Simulation summary

* AlN(10-10) with full OH coverage of the surface Al sites and full H coverage of the surface N sites (one per site), reaction O-H* + SiMe3(NMe2) → O-SiMe3* + HNMe2 (first ligand exchange), lateral cell area of 0.93 nm²: ωB97M-V//r2SCAN+rVV10 (remark: r2SCAN+rVV10 missed its lab check on barriers) surface reaction barrier from the adsorbed reactant, E_act 0.96 eV, transition state energy with respect to the isolated reactants 0.20 eV, reverse reaction barrier relative to the adsorbed product state 1.48 eV, overall reaction barrier, maximum energy rise from any state to a subsequent state, including product desorption 0.96 eV
* electron-induced loss of a singly charged chlorine cation from gas-phase HfF3Cl leaving neutral HfF3 and 2 free electrons: PBE0-D3(BJ)//ωB97X-D3(BJ) (remark: not checked against measurements) thermochemical threshold Eth(0 K) 18.21 eV
* Mg–Ti pair (neutral atoms, isolated), lowest-energy electronic state found: scalar-relativistic r2SCAN ε_HOMO(R = 1 Å) -2.71 eV, ε_HOMO(R = 1.1 Å) -2.84 eV, ε_HOMO(R = 1.2 Å) -2.64 eV, ε_HOMO(R = 1.3 Å) -2.56 eV, ε_HOMO(R = 1.4 Å) -2.50 eV, ε_HOMO(R = 1.5 Å) -3.15 eV
* N3≡Ga• dangling bond near the SiO2/GaN polar-face interfaces, 0.7 Å into the GaN from interface 1, the Ga face, (0001), of GaN against SiO2, total charge 0, reaction: among the atoms of Ga• + HF, a step that breaks N-Ga, Ga-F and O-H and forms Ga-H, Ga-F and Ga-O: HISS + transition-state theory with a kT/h prefactor (remark: one path at one site in one model; a more direct path may be much lower; more than one step, with one saddle converged; not checked against measurements) base-10 logarithm of the zero-point-corrected forward rate in s⁻¹ at 125 °C -10.0, base-10 logarithm of the zero-point-corrected forward rate in s⁻¹ at 400 °C -0.4, log10 of the reverse-reaction rate per second with zero-point vibrational energy correction, 125 °C 5.0, log10 of the reverse-reaction rate per second with zero-point vibrational energy correction, 400 °C 8.5
* amorphous InGaZnO_x (In/Ga/Zn molar ratio 2/1/1), O atom (neighbours Ga at 1.91 Å (which has 5 O), In at 2.06 Å (5 O), In at 2.09 Å (5 O)), melt-quench model no. 1, without defects, 1 eV smearing, energy calibration from the experimental ZnO peak position: LAK with a full core hole on r2SCAN geometries (remark: not checked against measurements; a learned potential made the glass) peak absorption cross section at the oxygen K edge (1st peak out of 4) 0.93 Mb, σ_peak (O K-edge, 2nd of 4 peaks) 0.69 Mb, O K-edge XAS peak height (absolute cross section, 3rd of 4 peaks) 0.60 Mb, O K-edge NEXAFS peak height (absolute cross section, 4th of 4 peaks) 0.41 Mb
* surface step CHCHC(O)CHC* + O* → CCHC(O)CHC* + OH* on the (0001) face of ruthenium: harmonic transition-state theory on optB88-vdW//rev-vdW-DF2 (remark: the same calculation in rev-vdW-DF2 missed its lab check on barriers) log10 of the forward rate coefficient in s⁻¹ per surface site at 200 °C, for unit coverages of the reactants -1.9, log10 of the forward rate coefficient in s⁻¹ per surface site at 300 °C, for unit coverages of the reactants 0.8, log10 of the forward rate coefficient in s⁻¹ per surface site at 400 °C, for unit coverages of the reactants 2.7, log10 kb (s⁻¹ per site, unit coverages) at 300 °C 4.3
* decomposition step of surface-bound cyclic CH2CH2CH2CH2CH2CH to cyclic CH2CH2CH2CH2CHCH plus adsorbed H on W(110): RPBE//rev-vdW-DF2 activation barrier relative to the adsorbed reactant 0.45 eV
* transition state of the gas-phase ligand exchange Rh(acac)(cod) + SiH2Cl2 → Rh(cod)Cl + SiH2ClOC(CH3)(CHC(CH3)(O)), singlet path; acac: acetylacetonate, cod: 1,5-cyclooctadiene: ωB97X-D3(BJ) absolute frequency of the imaginary mode 120 cm-1, Hirshfeld charge of the first reactant fragment 0.26 e
* SiH2I2* → SiH2I* + I* on the Si-terminated tetragonal WSi2(112) surface: rev-vdW-DF2 (remark: not checked against measurements) reaction energy with each species adsorbed separately -1.40 eV
* H-decorated O vacancy near the interface of amorphous Al2O3 on amorphous InGaZn4O7, 1.9 Å into the a-Al2O3 from interface 1: HISS (remark: one site in one model; a lower structure may be missing; the passivant doesn't stay bonded at the defect; not checked against measurements) energy required to remove the H atom to a free atom, with the Fermi level at the VBM of amorphous InGaZn4O7 5.51 eV, H binding energy with EF at midgap of a-InGaZn4O7 (free-atom reference, positive = bound) 3.81 eV, binding energy of H relative to a free H atom (positive if bound), Fermi level at the CBM of amorphous InGaZn4O7 2.11 eV
* monoclinic HfO2 (-111) surface after fluorination (18.3 × 10¹⁴ F atoms/cm²), surface Hf atom (bonded to 4 F and 4 O; 2.2 Å below the adsorbate-free surface's top heavy atom) beside intact adsorbed HCOOH, adsorbed at an areal density of 0.76/nm²: HSE06 ΔSCF on r2SCAN+rVV10 geometries (remark: its lab check passed, but had no case like this; the surface is metastable, as it has a lower form; a bond of the surface opens; less sure for a transition metal in a compound) Hf 4f7/2 binding energy shift relative to the substrate peak 0.98 eV
* TaSi2 (No. 180): RPBE (remark: not checked against measurements) Schottky formation energy per f.u. (isolated vacancies) 5.32 eV, E_f of an antisite pair at infinite separation 6.14 eV, Ta Frenkel pair formation energy for well-separated defects 8.38 eV, Si Frenkel pair formation energy for well-separated defects 5.80 eV
* IrH(PF3)3* ⟶ Ir(PF3)3* + H* at the Si-terminated (011) facet of IrSi (lattice constants b < a < c): rev-vdW-DF2 iridium-hydrogen distance in the activated complex (bond being broken) 2.15 angstrom, magnitude of the imaginary vibrational wavenumber at the saddle point, slab kept rigid 296 cm-1, q_ads(TS), net Bader charge -0.22 e, zero-point vibrational energy correction to the forward reaction barrier -0.03 eV
* quartz (SiO2) (No. 154), substitutional Mg impurity at the Si site neighboring a substitutional P impurity at the Si site, charge 0, spin 1/2, about C1 symmetry, nucleus: Si with 4 O at 1.58 to 1.64 Å, 4.02 Å from the atom with the most spin: DD-PBE0 on HSE06 geometries (remark: HSE06, which gave the structure, may spread the hole too far) net spin within the atom's Voronoi cell 0.000 electrons
* HfF3(OH2) + F channel of gas-phase HfF4(OH2) dissociation: r2SCAN-D4//ωB97X-D3(BJ) (remark: not checked against measurements) 0 K bond dissociation energy 6.95 eV
* (10-10) surface of β-Si3N4 with NH2 and NH coverages of 4.5 and 4.5 nm⁻², Cl atom (no bond to the surface; accepting 3 H bonds from N) of reacted HCl (split into Cl (with no bond to the surface) and H (on N)), adsorbed at an areal density of 0.76/nm²: PBEsol ΔSCF on r2SCAN+rVV10 geometries (remark: not checked against measurements; other products may be lower) Cl 2p3/2 core-electron binding energy shift (ΔCEBE) relative to Cl bound to H in an isolated HCl molecule -5.89 eV